Crystal  Symmetry  Method  Remark  Electron effective mass [m0]
AlSc4N5  I4/m  DFT (r2SCAN)  doubtful  0.30